[PET-OMat-S (machine-learned potential)] InCdMg6 (No. 187): energy of mixing from Mg3Cd and Mg3In in the P63/mmc structure = 4.133 meV/atom